Relaxed structures from a DFT study of a Ge dangling bond (backed by two Ge and one O) near the interface of HfO2 on Ge(001)

They can include metastable forms and reference structures, such as a clean host or a free molecule. Learned potentials proposed many of the starting structures, and made any amorphous part.

A reaction's end (Ge88H5Hf37O87, net moment 1 μB), relaxed in r2SCAN:
217
Lattice="11.3521 0 0 0 11.3521 0 -0.0988 -0.4446 27.7928" pbc="T T T"
Ge 0.431 2.536 0.487
Ge 8.191 5.565 0.495
Ge 5.908 7.998 0.498
Ge 11.029 9.079 0.521
Ge 2.717 0.106 0.631
Ge 8.645 0.18 0.663
Ge 5.195 3.305 0.671
Ge 3.378 5.05 0.686
Ge 9.881 7.087 1.594
Ge 7.086 9.875 1.725
Ge 4.286 1.431 1.937
Ge 10.097 1.513 2.049
Ge 1.536 4.141 1.972
Ge 4.24 6.963 1.958
Ge 6.993 4.177 2.07
Ge 1.341 10.043 2.077
Ge 11.313 5.646 3.129
Ge 8.531 8.475 3.197
Ge 5.68 11.253 3.238
Ge 2.786 8.461 3.298
Ge 8.539 2.831 3.398
Ge 2.826 2.705 3.458
Ge 5.673 5.668 3.481
Ge 11.337 0.03 3.552
Ge 7.108 1.307 4.71
Ge 9.963 4.303 4.747
Ge 1.364 7.001 4.673
Ge 4.245 9.888 4.715
Ge 4.248 4.176 4.812
Ge 7.136 7.119 4.767
Ge 9.879 9.847 4.765
Ge 1.434 1.39 4.942
Ge 2.785 5.607 6.141
Ge 11.324 8.411 6.133
Ge 2.856 -0.095 6.232
Ge 8.476 -0.084 6.179
Ge 5.696 2.733 6.155
Ge 11.322 2.839 6.229
Ge 8.515 5.67 6.179
Ge 5.662 8.483 6.166
Ge 4.29 1.346 7.621
Ge 9.899 1.353 7.593
Ge 1.416 4.232 7.635
Ge 7.097 4.186 7.561
Ge 4.214 7.026 7.553
Ge 9.928 7.046 7.631
Ge 1.391 9.813 7.575
Ge 7.078 9.874 7.621
Ge 5.681 -0.08 9.046
Ge 11.309 -0.121 8.97
Ge 2.845 2.776 9.008
Ge 8.499 2.786 9.008
Ge -0.016 5.62 9.045
Ge 5.618 5.574 8.954
Ge 2.78 8.397 9.003
Ge 8.512 8.473 9.043
Ge 1.388 1.313 10.338
Ge 7.053 6.997 10.349
Ge 7.106 1.361 10.438
Ge 9.952 4.167 10.446
Ge 4.212 9.823 10.381
Ge 4.236 4.203 10.471
Ge 1.355 7.036 10.496
Ge 9.943 9.875 10.515
Ge 2.781 -0.098 11.748
Ge 0.015 2.671 11.825
Ge 8.509 5.643 11.775
Ge 5.604 8.365 11.763
Ge 8.554 0.011 11.894
Ge 5.673 2.745 11.851
Ge 2.716 5.556 11.882
Ge -0.022 8.443 11.993
Ge 7.028 9.888 13.077
Ge 4.145 1.337 13.174
Ge 7.277 4.06 13.183
Ge 4.167 6.957 13.238
Ge 1.307 4.13 13.318
Ge 1.47 9.91 13.336
Ge 10.024 1.33 13.425
Ge 9.882 6.973 13.375
Ge 5.859 5.609 14.309
Ge 5.478 -0.214 14.447
Ge 8.158 8.327 14.54
Ge 10.801 5.07 14.562
Ge 3.159 8.711 14.631
Ge 2.605 2.521 14.671
Ge 9.124 3.256 14.663
O 6.724 7.195 14.719
Ge 0.247 0.061 14.884
O 4.369 9.956 15.264
O 1.462 1.317 15.529
H 6.288 0.456 15.575
O 5.793 5.175 16.033
H 11.256 5.337 15.983
O 3.507 2.818 16.129
O 2.544 8.439 16.234
O 7.96 8.776 16.258
O 10.86 10.768 16.317
O 8.758 2.96 16.395
O 2.956 5.612 16.355
O 8.418 5.895 16.68
Hf 6.532 7.083 16.861
O -0.045 7.899 17.038
O 4.9 8.009 17.24
O 4.277 0.499 17.322
Hf 1.796 6.885 17.429
O 8.022 0.474 17.463
O 5.757 2.992 17.495
Hf 7.47 4.15 17.476
Hf 3.953 4.385 17.533
O 2.037 10.628 17.544
Hf 3.964 9.764 17.571
Hf 2.385 1.3 17.668
Hf 6.149 1.062 17.933
O 0.217 5.642 17.938
Hf 0.204 9.703 18.017
O 2.16 3.316 18.1
Hf 8.125 9.8 18.128
Hf 9.783 6.715 18.209
O 6.065 10.237 18.194
Hf 9.681 1.552 18.448
O 5.807 5.583 18.38
O 0.46 1.191 18.544
O 7.581 7.674 18.525
O 9.823 10.891 18.779
O 2.772 5.663 18.89
O 1.854 8.319 18.894
O 9.82 8.615 18.887
O 8.002 2.685 18.996
O 10.427 3.458 18.963
O 8.294 5.222 18.978
Hf 0.867 4.257 19.28
O 3.927 9.876 19.595
O 2.847 1.109 19.722
O 5.722 0.941 19.845
O 4.211 3.745 19.84
Hf 6.758 6.406 19.933
O 0.518 10.187 20.061
O 7.736 10.162 20.109
O 10.202 6.118 20.186
Hf 9.03 3.976 20.466
O 5.943 8.139 20.512
Hf 0.951 0.844 20.6
O 10.052 1.352 20.566
Hf 5.739 10.217 20.576
Hf 2.395 9.078 20.748
Hf 4.389 2.065 20.843
O 1.236 2.852 20.811
Hf 3.378 5.414 20.842
Hf 9.596 10.344 20.884
O 1.222 5.423 21.013
O 7.822 5.396 21.341
O 3.323 7.341 21.331
O 5.341 5.762 21.475
O 10.437 3.859 21.908
Hf 10.965 6.73 21.93
O 9.518 8.543 21.869
O 2 10.835 21.973
O 8.042 2.979 22.071
O 4.157 9.527 22.056
O 5.428 0.301 22.223
O 0.879 8.313 22.151
O 10.885 -0.133 22.328
O 8.362 0.113 22.298
O 5.33 3.121 22.438
Hf 5.153 7.742 22.391
O 3.205 1.735 22.453
O 3.03 4.371 22.533
Hf 1.006 3.842 22.605
Hf 9.673 1.811 22.714
O 6.732 9.228 22.712
Hf 6.745 4.475 22.767
Hf 3.637 -0.124 23.256
O 0.345 2.032 23.414
O 9.532 6.429 23.35
O 6.765 6.696 23.368
Hf 0.586 9.9 23.431
O 0.61 5.656 23.524
Hf 8.376 8.206 23.617
Hf 6.888 -0.14 23.684
Hf 3.898 3.167 23.938
O 4.606 7.495 24.337
O 2.432 9.864 24.315
O 9.553 3.376 24.436
O 10.278 9.099 24.368
O 9.151 0.932 24.564
O 5.007 10.434 24.646
O 6.623 1.67 24.685
O 1.898 3.647 24.664
O 7.394 4.533 24.724
O 4.92 4.724 24.698
O 3.132 1.365 24.895
O 7.932 9.871 24.896
O 0.241 -0.122 25.114
Hf 9.388 5.36 25.055
Hf 1.156 1.688 25.252
Hf 6.102 6.307 25.291
Hf 1.452 5.564 25.416
O 8.137 6.984 25.453
O 2.241 7.447 25.54
Hf 3.857 9.002 25.499
Hf 8.178 2.464 25.596
Hf 9.678 10.62 25.589
H 1.469 7.9 25.971
O 11.038 5.717 26.159
O -0.088 2.534 26.637
O 5.273 7.883 26.647
O 0.5 8.782 26.772
O 8.627 4.132 26.928
O 2.655 4.983 26.911
H 1.267 9.37 26.927
O 8.438 0.709 26.959
H 5.567 2.482 27.043
O 3.136 9.89 27.185
O 1.556 0.884 27.587
O 6.678 6.066 27.578
O 9.719 9.893 27.627

A reaction's end (Ge88H5Hf37O87, net moment 1 μB), relaxed in r2SCAN under constraints:
217
Lattice="11.3521 0 0 0 11.3521 0 -0.0988 -0.4446 27.7928" pbc="T T T"
Ge 0.424 2.504 0.487
Ge 8.168 5.515 0.511
Ge 5.903 7.992 0.492
Ge 2.721 0.08 0.591
Ge 8.592 0.223 0.632
Ge 5.14 3.256 0.699
Ge 3.334 5.029 0.707
Ge 10.645 9.208 0.978
Ge 9.844 6.962 1.684
Ge 7.092 9.855 1.724
Ge 4.233 1.388 1.972
Ge 10.091 1.47 2.046
Ge 1.508 4.101 2.004
Ge 4.246 6.936 1.954
Ge 1.384 9.969 2.006
Ge 6.963 4.125 2.07
Ge 11.303 5.583 3.202
Ge 8.505 8.435 3.231
Ge 5.67 11.222 3.244
Ge 2.807 8.43 3.293
Ge 8.533 2.796 3.394
Ge 0.031 -0.019 3.514
Ge 2.816 2.688 3.492
Ge 5.67 5.639 3.481
Ge 7.099 1.28 4.707
Ge 1.369 6.988 4.678
Ge 9.892 9.832 4.747
Ge 4.241 9.857 4.731
Ge 4.246 4.164 4.821
Ge 9.93 4.249 4.785
Ge 7.104 7.092 4.8
Ge 1.419 1.361 4.95
Ge 2.791 5.602 6.148
Ge -0.023 8.406 6.133
Ge 5.699 2.719 6.155
Ge 8.508 5.658 6.204
Ge 5.653 8.467 6.198
Ge 2.861 11.246 6.241
Ge 8.489 11.252 6.167
Ge 11.32 2.815 6.251
Ge 4.298 1.337 7.623
Ge 9.89 1.335 7.6
Ge 1.421 4.224 7.634
Ge 7.093 4.17 7.569
Ge 4.204 7.018 7.572
Ge 9.941 7.04 7.631
Ge 1.394 9.804 7.58
Ge 7.091 9.868 7.618
Ge -0.024 -0.112 8.977
Ge 5.697 -0.081 9.046
Ge 2.86 2.777 9.007
Ge 8.507 2.786 9.017
Ge -0.002 5.62 9.045
Ge 5.634 5.582 8.962
Ge 2.788 8.402 9.019
Ge 8.532 8.479 9.039
Ge 1.407 1.322 10.341
Ge 7.069 7.011 10.343
Ge 7.113 1.362 10.438
Ge 9.967 4.17 10.443
Ge 4.226 9.829 10.385
Ge 4.244 4.208 10.466
Ge 1.363 7.038 10.501
Ge 9.954 9.881 10.512
Ge 2.803 -0.083 11.754
Ge 0.037 2.683 11.824
Ge 5.686 2.76 11.844
Ge 8.53 5.663 11.758
Ge 5.628 8.38 11.763
Ge 8.579 0.029 11.895
Ge 2.74 5.572 11.888
Ge 0.001 8.465 11.995
Ge 7.05 9.908 13.071
Ge 4.161 1.359 13.175
Ge 7.29 4.087 13.152
Ge 4.193 6.975 13.239
Ge 1.326 4.144 13.315
Ge 1.487 9.933 13.345
Ge 10.049 1.347 13.424
Ge 9.896 6.992 13.361
Ge 5.891 5.634 14.302
Ge 5.511 -0.18 14.441
Ge 8.186 8.354 14.535
Ge 9.131 3.287 14.621
Ge 10.818 5.093 14.554
Ge 3.19 8.738 14.625
Ge 2.625 2.545 14.678
O 6.756 7.218 14.701
Ge 0.269 0.087 14.903
O 4.395 9.992 15.243
O 1.481 1.347 15.529
H 6.324 0.484 15.568
O 5.835 5.193 16.018
H 11.268 5.347 15.98
O 3.543 2.845 16.116
O 2.58 8.462 16.222
O 7.987 8.806 16.243
O 8.732 2.998 16.331
O 2.997 5.631 16.341
O 10.878 10.796 16.331
O 8.455 5.926 16.66
Hf 6.564 7.108 16.852
O 0.004 7.916 17.014
O 4.936 8.044 17.208
O 4.311 0.534 17.329
Hf 1.834 6.904 17.416
O 8.067 0.495 17.47
O 5.776 3.018 17.49
Hf 7.489 4.173 17.465
Hf 3.98 4.4 17.532
O 2.069 10.649 17.527
Hf 4.004 9.797 17.562
Hf 2.416 1.313 17.702
Hf 6.192 1.094 17.948
O 0.258 5.649 17.899
Hf 0.24 9.715 18.026
O 2.188 3.334 18.094
Hf 8.158 9.822 18.129
Hf 9.823 6.722 18.178
O 6.094 10.269 18.173
O 5.836 5.61 18.362
Hf 9.714 1.56 18.481
O 7.599 7.703 18.512
O 0.485 1.202 18.561
O 9.847 8.625 18.834
O 9.848 10.904 18.828
O 10.456 3.482 18.937
O 2.805 5.679 18.878
O 1.878 8.332 18.883
O 8.022 2.709 18.967
O 8.325 5.247 18.959
Hf 0.895 4.282 19.275
O 3.949 9.894 19.579
O 2.87 1.126 19.74
O 4.241 3.752 19.842
O 5.746 0.963 19.851
Hf 6.787 6.436 19.921
O 10.254 6.129 20.148
O 0.574 10.206 20.05
O 7.743 10.18 20.105
Hf 9.079 4.012 20.451
O 5.956 8.158 20.498
Hf 0.968 0.864 20.627
O 10.054 1.424 20.579
Hf 5.747 10.236 20.577
Hf 2.416 9.096 20.741
O 1.246 2.877 20.812
Hf 3.409 5.426 20.834
Hf 4.419 2.082 20.873
Hf 9.582 10.357 20.919
O 1.262 5.447 20.998
O 7.867 5.436 21.32
O 3.344 7.353 21.323
O 5.375 5.776 21.454
O 9.506 8.533 21.83
O 10.466 3.969 21.912
Hf 10.99 6.732 21.918
O 8.073 3.009 22.04
O 4.171 9.544 22.04
O 2.02 10.85 21.979
O 0.884 8.335 22.125
O 5.443 0.314 22.216
O 10.912 -0.096 22.302
O 8.378 0.117 22.321
Hf 5.164 7.757 22.386
O 3.23 1.745 22.471
O 5.352 3.153 22.465
O 3.065 4.383 22.522
Hf 1.034 3.891 22.61
Hf 9.671 1.828 22.726
Hf 6.783 4.498 22.732
O 6.748 9.228 22.697
Hf 3.663 -0.124 23.284
O 0.345 2.071 23.398
O 9.562 6.438 23.353
O 6.773 6.694 23.358
Hf 0.619 9.925 23.41
O 0.696 5.732 23.508
Hf 8.381 8.206 23.604
Hf 6.855 -0.167 23.715
Hf 3.897 3.188 23.966
O 4.614 7.491 24.32
O 10.272 9.137 24.28
O 2.441 9.866 24.309
O 9.54 3.38 24.422
O 9.174 0.943 24.583
O 5.017 10.418 24.619
O 6.617 1.662 24.675
O 1.905 3.687 24.651
O 7.371 4.534 24.699
O 4.866 4.735 24.806
O 3.125 1.387 24.911
O 7.942 9.861 24.901
Hf 9.373 5.359 25.045
O 0.266 -0.11 25.092
Hf 1.153 1.728 25.237
Hf 6.09 6.308 25.281
Hf 1.517 5.689 25.419
O 8.145 6.985 25.445
Hf 3.768 8.928 25.54
Hf 8.16 2.456 25.592
Hf 9.711 10.606 25.557
O 2.268 7.499 25.728
O 11.035 5.816 26.096
H 11.029 7.588 26.376
H 1.086 8.182 26.411
O 11.251 2.528 26.65
O 5.28 7.843 26.637
O 0.116 8.432 26.625
O 8.621 4.141 26.913
O 2.561 4.902 26.948
O 8.349 0.786 26.971
H 5.516 2.424 27.076
O 3.384 9.958 27.227
O 1.564 0.878 27.579
O 6.7 6.067 27.606
O 9.687 9.987 27.574

A reaction's end (Ge88H5Hf37O87, net moment 1 μB), relaxed in r2SCAN:
217
Lattice="11.3521 0 0 0 11.3521 0 -0.0988 -0.4446 27.7928" pbc="T T T"
Ge 0.382 2.42 0.436
Ge 10.912 9.102 0.448
Ge 8.143 5.527 0.507
Ge 5.848 7.961 0.496
Ge 2.712 0.053 0.596
Ge 3.408 4.989 0.603
Ge 8.527 0.239 0.71
Ge 5.209 3.24 0.678
Ge 9.712 7.167 1.539
H 1.296 6.986 1.594
Ge 7.011 9.872 1.728
Ge 1.524 4.073 1.833
Ge 4.212 1.417 1.951
Ge 4.193 6.917 1.956
Ge 1.333 9.962 1.991
Ge 10.065 1.481 2.068
Ge 6.983 4.134 2.092
Ge 0.375 6.12 2.53
Ge 8.451 8.497 3.228
Ge 2.81 8.479 3.316
Ge 5.645 11.274 3.251
Ge 2.776 2.734 3.449
Ge 8.561 2.843 3.425
Ge -0.003 -0.019 3.496
Ge 5.653 5.649 3.469
Ge 1.342 7.018 4.644
Ge 7.088 1.317 4.706
Ge 4.238 9.914 4.731
Ge 9.862 9.856 4.747
Ge 4.215 4.184 4.803
Ge 9.933 4.287 4.831
Ge 7.085 7.109 4.78
Ge 1.4 1.376 4.915
Ge 5.67 2.746 6.147
Ge 2.748 5.615 6.122
Ge 11.298 8.416 6.114
Ge 2.842 -0.07 6.233
Ge 8.462 -0.073 6.168
Ge 11.311 2.823 6.249
Ge 8.491 5.697 6.21
Ge 5.637 8.5 6.181
Ge 4.17 7.045 7.544
Ge 4.273 1.367 7.625
Ge 9.861 1.356 7.603
Ge 1.4 4.244 7.633
Ge 7.06 4.196 7.567
Ge 9.919 7.073 7.638
Ge 1.369 9.827 7.56
Ge 7.065 9.894 7.622
Ge 11.306 -0.091 8.973
Ge 5.671 -0.05 9.049
Ge 2.842 2.811 9.01
Ge 8.482 2.816 9.016
Ge -0.026 5.644 9.045
Ge 5.598 5.617 8.955
Ge 2.766 8.431 9.006
Ge 8.511 8.51 9.044
Ge 1.38 1.355 10.334
Ge 7.044 7.04 10.339
Ge 7.087 1.392 10.448
Ge 9.937 4.2 10.448
Ge 4.2 9.857 10.385
Ge 4.223 4.236 10.473
Ge 1.342 7.069 10.496
Ge 9.928 9.912 10.518
Ge 2.772 -0.049 11.747
Ge 0.016 2.718 11.826
Ge 8.49 5.685 11.767
Ge 5.617 8.416 11.763
Ge 8.554 0.058 11.907
Ge 5.665 2.793 11.861
Ge 2.722 5.608 11.888
Ge -0.022 8.496 11.998
Ge 7.027 9.939 13.1
Ge 4.129 1.383 13.176
Ge 7.251 4.128 13.191
Ge 4.181 7.015 13.228
Ge 1.304 4.183 13.319
Ge 1.451 9.986 13.347
Ge 10.017 1.393 13.426
Ge 9.862 7.02 13.355
Ge 5.85 5.68 14.344
Ge 5.479 -0.146 14.465
Ge 9.105 3.322 14.648
Ge 10.791 5.13 14.559
Ge 8.165 8.376 14.563
Ge 3.179 8.792 14.582
Ge 2.599 2.578 14.681
O 6.736 7.247 14.759
Ge 0.228 0.146 14.918
O 4.38 10.013 15.266
O 1.436 1.407 15.53
H 6.29 0.535 15.581
H 11.25 5.404 15.983
O 3.553 2.839 16.107
O 5.779 5.231 16.057
O 2.545 8.458 16.149
O 2.99 5.63 16.294
O 8.031 8.808 16.284
O 8.732 3.009 16.357
O 10.816 10.886 16.356
O 8.428 5.922 16.706
Hf 6.564 7.116 16.915
O -0.004 7.999 17.113
O 4.907 8.035 17.242
O 4.3 0.531 17.383
Hf 1.875 6.924 17.38
O 2.045 10.695 17.429
O 8.072 0.508 17.485
O 5.784 3.021 17.491
Hf 7.505 4.184 17.53
Hf 3.991 4.411 17.499
Hf 3.942 9.763 17.604
Hf 2.419 1.343 17.717
O 0.281 5.686 17.818
Hf 6.184 1.096 17.971
Hf 0.254 9.82 18.019
O 2.168 3.364 18.063
Hf 8.149 9.868 18.143
Hf 9.836 6.797 18.198
O 6.112 10.265 18.168
O 5.892 5.617 18.408
Hf 9.702 1.596 18.504
O 0.471 1.195 18.588
O 7.646 7.703 18.552
O 2.846 5.705 18.829
O 2.137 8.416 18.759
O 10.454 3.524 18.896
O 9.845 10.975 18.943
O 8.001 2.695 18.99
O 8.374 5.224 19.035
O 9.846 8.713 18.961
Hf 0.883 4.344 19.234
O 3.989 9.984 19.615
O 2.845 1.155 19.74
O 4.248 3.746 19.788
O 5.755 0.956 19.886
Hf 6.853 6.416 19.99
O 0.712 10.2 19.982
O 10.363 6.238 20.052
O 7.74 10.173 20.141
Hf 9.132 3.94 20.516
Hf 0.927 0.893 20.646
O 6 8.143 20.558
Hf 5.756 10.226 20.63
O 10.031 1.697 20.659
Hf 2.466 9.087 20.703
Hf 4.409 2.093 20.84
O 1.214 2.913 20.773
Hf 3.439 5.421 20.789
Hf 9.58 10.073 20.9
O 1.341 5.466 20.95
O 3.379 7.34 21.295
O 7.897 5.364 21.388
O 5.4 5.746 21.468
O 9.404 8.303 21.81
O 10.535 4.392 21.889
Hf 10.947 6.634 21.925
O 0.856 8.311 22.002
O 2.042 10.849 21.966
O 10.89 -0.196 22.133
O 8.158 2.965 22.135
O 4.192 9.507 22.052
O 5.51 0.228 22.292
O 8.407 -0.05 22.426
O 3.259 1.693 22.445
O 5.379 3.084 22.442
Hf 5.162 7.701 22.425
O 3.083 4.322 22.455
Hf 1.037 3.926 22.562
Hf 9.587 1.609 22.774
Hf 6.791 4.43 22.801
O 6.753 9.114 22.83
O 0.307 2.036 23.238
Hf 3.696 -0.165 23.291
Hf 0.687 9.872 23.299
O 6.758 6.613 23.413
O 0.832 5.796 23.497
O 9.601 6.369 23.474
Hf 8.381 8.074 23.697
Hf 6.86 -0.318 23.837
Hf 3.866 3.144 23.915
O 10.339 9.048 24.145
O 2.481 9.767 24.236
O 4.538 7.4 24.346
O 9.582 3.277 24.467
O 1.863 3.65 24.596
O 6.72 1.555 24.686
O 4.926 4.655 24.688
O 5.011 10.364 24.681
O 9.274 0.788 24.762
O 7.395 4.451 24.759
O 0.343 -0.172 24.945
O 3.07 1.345 24.874
O 8.042 9.737 25.009
Hf 1.085 1.713 25.116
Hf 9.389 5.244 25.124
Hf 6.072 6.225 25.315
Hf 1.506 5.711 25.415
O 8.122 6.896 25.508
Hf 3.712 8.864 25.566
Hf 9.895 10.361 25.564
Hf 8.218 2.341 25.674
O 2.09 7.579 25.815
O 11.083 5.62 26.15
H 0.888 8.27 26.259
O 11.185 2.395 26.596
O 5.244 7.796 26.636
O 0.02 8.774 26.57
O 2.801 4.945 26.797
O 8.647 4.113 26.966
H 5.598 2.383 27.071
O 8.121 0.936 27.218
O 3.399 9.934 27.246
O 1.512 0.787 27.564
O 6.618 6.003 27.611
O 9.65 10.024 27.674

A reaction's end (Ge88H5Hf37O87, net moment 1 μB), relaxed in r2SCAN:
217
Lattice="11.3521 0 0 0 11.3521 0 -0.0988 -0.4446 27.7928" pbc="T T T"
Ge 0.416 2.493 0.468
Ge 8.162 5.528 0.538
Ge 5.898 7.99 0.517
Ge 2.669 0.051 0.607
Ge 10.617 9.164 0.61
Ge 8.498 0.389 0.659
Ge 5.111 3.252 0.699
Ge 3.331 5.034 0.724
Ge 9.849 7.008 1.68
Ge 7.112 9.88 1.71
Ge 1.257 9.909 1.918
Ge 4.201 1.377 1.959
Ge 1.486 4.104 1.991
Ge 4.22 6.947 1.969
Ge 10.065 1.523 2.072
Ge 6.94 4.12 2.062
Ge 11.26 5.569 3.195
Ge 8.488 8.435 3.229
Ge 5.649 11.217 3.229
Ge 2.743 8.443 3.26
Ge 8.506 2.826 3.426
Ge -0.011 -0.04 3.466
Ge 2.792 2.685 3.479
Ge 5.651 5.638 3.479
Ge 7.071 1.281 4.702
Ge 1.339 6.979 4.66
Ge 9.867 9.834 4.742
Ge 4.202 9.857 4.706
Ge 4.221 4.164 4.816
Ge 9.915 4.259 4.812
Ge 7.088 7.097 4.789
Ge 1.385 1.338 4.913
Ge 2.765 5.605 6.14
Ge 11.312 8.406 6.121
Ge 8.464 -0.097 6.163
Ge 5.677 2.723 6.153
Ge 11.299 2.793 6.244
Ge 8.49 5.675 6.213
Ge 5.624 8.471 6.18
Ge 2.836 11.25 6.225
Ge 4.272 1.341 7.616
Ge 9.869 1.329 7.603
Ge 1.399 4.219 7.623
Ge 7.073 4.176 7.567
Ge 4.185 7.019 7.563
Ge 9.925 7.054 7.635
Ge 1.376 9.806 7.572
Ge 7.063 9.87 7.612
Ge 5.676 -0.072 9.042
Ge 11.31 -0.114 8.977
Ge 2.843 2.786 9.004
Ge 8.491 2.791 9.015
Ge -0.02 5.622 9.041
Ge 5.615 5.588 8.961
Ge 2.774 8.407 9.013
Ge 8.513 8.489 9.04
Ge 1.388 1.33 10.335
Ge 7.054 7.016 10.341
Ge 7.095 1.37 10.442
Ge 9.948 4.176 10.445
Ge 4.21 9.836 10.385
Ge 4.23 4.213 10.469
Ge 1.351 7.043 10.496
Ge 9.938 9.888 10.517
Ge 2.785 -0.07 11.749
Ge 0.027 2.693 11.826
Ge 8.506 5.664 11.765
Ge 5.624 8.394 11.762
Ge 8.566 0.038 11.901
Ge 5.675 2.771 11.855
Ge 2.733 5.583 11.888
Ge -0.011 8.472 11.995
Ge 7.042 9.918 13.088
Ge 4.145 1.364 13.176
Ge 7.269 4.1 13.183
Ge 4.189 6.994 13.233
Ge 1.319 4.156 13.317
Ge 1.467 9.958 13.348
Ge 10.032 1.365 13.428
Ge 9.882 6.997 13.353
Ge 5.872 5.659 14.328
Ge 5.501 -0.164 14.454
Ge 10.809 5.105 14.55
Ge 8.185 8.362 14.548
Ge 9.126 3.298 14.642
Ge 3.193 8.771 14.6
Ge 2.618 2.555 14.683
O 6.752 7.233 14.745
Ge 0.251 0.119 14.916
O 4.399 10.001 15.269
O 1.467 1.373 15.545
H 6.308 0.516 15.578
O 5.812 5.216 16.048
H 11.261 5.375 15.972
O 3.556 2.833 16.121
O 2.576 8.463 16.189
O 3.013 5.628 16.312
O 8.035 8.803 16.272
O 8.763 2.998 16.363
O 10.859 10.85 16.364
O 8.455 5.924 16.692
Hf 6.582 7.111 16.889
O 0 7.97 17.081
O 4.936 8.032 17.251
O 4.324 0.532 17.374
Hf 1.881 6.913 17.39
O 8.089 0.503 17.476
O 5.803 3.018 17.492
Hf 7.523 4.179 17.503
Hf 4.01 4.406 17.506
O 2.078 10.675 17.488
Hf 3.992 9.777 17.586
Hf 2.438 1.334 17.711
O 0.298 5.674 17.837
Hf 6.208 1.097 17.963
Hf 0.276 9.776 18.023
O 2.197 3.352 18.088
Hf 8.171 9.855 18.132
Hf 9.853 6.774 18.186
O 6.131 10.264 18.174
O 5.897 5.61 18.394
Hf 9.719 1.59 18.492
O 7.661 7.702 18.535
O 0.493 1.193 18.592
O 2.858 5.694 18.848
O 2.034 8.377 18.812
O 10.488 3.512 18.893
O 9.858 10.961 18.913
O 8.034 2.698 18.986
O 8.384 5.224 19.003
O 9.876 8.686 18.955
Hf 0.913 4.338 19.247
O 3.996 9.938 19.606
O 2.869 1.146 19.752
O 4.269 3.738 19.815
O 5.777 0.951 19.876
Hf 6.857 6.426 19.956
O 0.657 10.19 20.02
O 10.363 6.169 20.064
O 7.772 10.149 20.131
Hf 9.172 3.974 20.483
O 5.99 8.138 20.532
Hf 0.942 0.887 20.634
Hf 5.782 10.216 20.615
O 10.071 1.671 20.659
Hf 2.459 9.077 20.711
O 1.237 2.901 20.795
Hf 3.454 5.408 20.811
Hf 4.434 2.079 20.853
Hf 9.631 10.09 20.878
O 1.356 5.454 20.972
O 3.388 7.336 21.301
O 7.935 5.41 21.352
O 5.422 5.747 21.455
O 9.433 8.315 21.795
O 10.554 4.347 21.913
Hf 10.965 6.614 21.927
O 0.875 8.301 22.037
O 2.049 10.846 21.973
O 8.168 2.99 22.088
O 4.194 9.515 22.056
O 10.901 -0.189 22.184
O 5.509 0.25 22.264
O 8.418 -0.005 22.371
Hf 5.168 7.716 22.409
O 3.268 1.711 22.456
O 5.388 3.127 22.459
O 3.106 4.343 22.508
Hf 1.065 3.899 22.58
Hf 6.823 4.463 22.733
Hf 9.608 1.655 22.771
O 6.754 9.151 22.763
Hf 3.7 -0.143 23.27
O 0.303 2.053 23.32
Hf 0.695 9.87 23.323
O 9.585 6.342 23.442
O 6.743 6.623 23.404
O 0.834 5.771 23.507
Hf 8.374 8.064 23.642
Hf 6.921 -0.253 23.782
Hf 3.916 3.147 23.959
O 10.354 9.011 24.147
O 4.548 7.436 24.348
O 2.494 9.803 24.279
O 9.508 3.254 24.466
O 6.557 1.602 24.639
O 1.887 3.647 24.639
O 9.065 0.777 24.736
O 7.328 4.454 24.715
O 5.052 10.394 24.669
O 3.101 1.346 24.884
O 4.821 4.684 24.865
O 7.995 9.702 24.945
O 0.286 -0.16 24.981
Hf 9.341 5.231 25.109
Hf 1.124 1.695 25.19
Hf 6.051 6.242 25.329
Hf 1.504 5.624 25.418
O 8.122 6.886 25.477
Hf 9.818 10.382 25.5
Hf 8.049 2.396 25.643
Hf 3.866 8.99 25.551
O 2.158 7.571 25.807
O 11.049 5.77 26.086
H 1.415 8.078 26.19
H 10.862 7.539 26.374
O -0.079 2.519 26.617
O 5.269 7.825 26.649
O 11.013 8.472 26.658
O 8.604 4.159 26.921
O 2.602 4.964 26.946
H 5.431 2.47 27.052
O 3.359 9.962 27.215
O 7.915 1.138 27.264
O 9.668 10.336 27.536
O 1.525 0.839 27.554
O 6.659 6.043 27.622
